Calculated properties

Q: What does PBEsol give for FeGaLa$_2$O$_6$ [R-3]?
A: The net magnetic moment is 0.50 μB/atom.